compound & symmetry & method & result \\
\hline
TiZrMg & Cmcm, No. 63 & r2SCAN & absolute value of eQV_zz/h at the zirconium nucleus 8.69 MHz; highest Zr NQR frequency 2.45 MHz; electric field gradient (EFG) V$_{zz}$ at titanium nuclei -0.21 ×10²¹ V/m²; EFG asymmetry parameter η at the Ti site 0.79; absolute value of eQV_zz/h at the titanium nucleus 1.27 MHz; highest Ti NQR frequency 0.253 MHz \\
MnBa$_3$Sb$_2$O$_9$ & C2/c, No. 15 & r2SCAN+U & absolute value of eQV_zz/h at the antimony nucleus 27.7 MHz; highest Sb NQR frequency 8.02 MHz \\
Ga$_6$CuCa & P4/mmm, No. 123 & r2SCAN & absolute value of eQV_zz/h at the copper nucleus 5.85 MHz; highest Cu NQR frequency 2.92 MHz \\
BaCuPO$_4$Cl & P2$_1$2$_1$2$_1$, No. 19 & r2SCAN+U & absolute value of eQV_zz/h at the chlorine nucleus 9.05 MHz; highest Cl NQR frequency 5.11 MHz \\
InPd$_2$Eu$_2$ & C2/c, No. 15 & r2SCAN & absolute value of eQV_zz/h at the palladium nucleus 171 MHz; highest Pd NQR frequency 48.6 MHz; electric field gradient (EFG) V$_{zz}$ at indium nuclei -4.82 ×10²¹ V/m²; EFG asymmetry parameter η at the In site 0.05; absolute value of eQV_zz/h at the indium nucleus 89.9 MHz; highest In NQR frequency 15.0 MHz \\
C$_{24}$H$_{36}$N$_2$O$_4$S$_2$ & P$\bar{1}$, No. 2 & r2SCAN+rVV10 & absolute value of eQV_zz/h at the sulfur nucleus 5.89 MHz; highest S NQR frequency 2.95 MHz \\
VZrAs & Pnma, No. 62 & r2SCAN & absolute value of eQV_zz/h at the vanadium nucleus 2.65 MHz; highest V NQR frequency 0.564 MHz; electric field gradient (EFG) V$_{zz}$ at arsenic nuclei -3.20 ×10²¹ V/m²; EFG asymmetry parameter η at the As site 0.52; absolute value of eQV_zz/h at the arsenic nucleus 24.1 MHz; highest As NQR frequency 12.6 MHz \\
BaMg2(PO4)2 & R-3 & r2SCAN & absolute value of eQV_zz/h at the magnesium nucleus 1.17 MHz; highest Mg NQR frequency 0.351 MHz; electric field gradient (EFG) V$_{zz}$ at phosphorus nuclei -2.75 ×10²¹ V/m²; EFG asymmetry parameter η at the P site 0.00 \\
Cs3(B12H12)Cl & R-3m & r2SCAN & absolute value of eQV_zz/h at the chlorine nucleus 0.611 MHz; highest Cl NQR frequency 0.306 MHz \\
C$_6$H$_{14}$Cl$_2$CuN$_6$O$_4$ & P2$_1$/c, No. 14 & r2SCAN+rVV10 & absolute value of eQV_zz/h at the chlorine nucleus 21.5 MHz; highest Cl NQR frequency 10.9 MHz \\
CsHSO4 & P21/c & r2SCAN & absolute value of eQV_zz/h at the hydrogen nucleus 0.170 MHz; highest H NQR frequency 0.134 MHz; electric field gradient (EFG) V$_{zz}$ at sulfur nuclei 5.53 ×10²¹ V/m²; EFG asymmetry parameter η at the S site 0.37; absolute value of eQV_zz/h at the sulfur nucleus 9.27 MHz; highest S NQR frequency 4.74 MHz \\
NiCuSe$_2$ & P$\bar{1}$, No. 2 & r2SCAN & absolute value of eQV_zz/h at the nickel nucleus 10.9 MHz; highest Ni NQR frequency 6.23 MHz \\